First-principles data

| compound | symmetry | case | experiment | theory | remark | electron band mass [m_0] |
|---|---|---|---|---|---|---|
| LaCuOSe | P4/nmm, tetragonal | - | - | LDA | - | 0.54 |
| AlGa3O6 | R3, rhombohedral | +2% equibiaxial strain in (0001), other strain components zero | - | PBE | - | 0.24 |
| Zn6SSe5 | P3m1, trigonal | - | - | LDA | - | 0.12 |
| Ta2O5 | Cm, monoclinic | - | - | r2SCAN | - | 2.32 |
| SnO2 | C2/c, monoclinic | - | SnO2 (rutile, P42/mnm): electron mass 0.24 m_e | r2SCAN | - | 0.30 |
| Sn3SeO6 | P-1 | +0.8% biaxial strain in the (001) plane | - | LDA | - | 0.63 |
| Hf2TiSnS8 | - | sheet, in-plane uniaxial ε = +1.5%, ⊥ shortest lattice translation, other dimensions kept constant | - | PBE | - | 0.37 |
| 27R-SiC | R3m, rhombohedral | -0.8% axial strain in the [1-100] direction | unstrained SiC (6H, P63mc): electron mass 0.61 m_e | GFN1-xTB (tight binding) | doubtful | 0.57 |
| Ga6P5As | C222 | - | - | PBEsol | doubtful | 0.39 |
| InAl2SbAs2 | Imm2 | - | - | PBE | - | 0.04 |
| WS3 | P-421m, tetragonal | 2 GPa | - | PBE+D3(BJ) | doubtful: the gap is so narrow that the bands may be inverted | 1.23 |
| ScTeCl | - | sheet | - | r²SCAN+rVV10 | - | 0.87 |